First-principles data

YCuSe2 (C2/m) / r2SCAN / r.m.s. amplitude of vibration of selenium parallel to the a axis at 298 K 0.089 Å / u_rms(Se) along b at 298 K 0.091 Å / rms thermal displacement of Se atoms parallel to c at 298 K 0.093 Å
PdSiSe3 (C2/m) / r²SCAN+rVV10 / r.m.s. amplitude of vibration of palladium parallel to the a axis at 298 K 0.138 Å / u_rms(Pd) along b at 298 K 0.087 Å / rms thermal displacement of Pd atoms parallel to c at 298 K 0.113 Å / r.m.s. amplitude of vibration of silicon parallel to the a axis at 298 K 0.141 Å / u_rms(Si) along b at 298 K 0.089 Å / rms thermal displacement of Si atoms parallel to c at 298 K 0.116 Å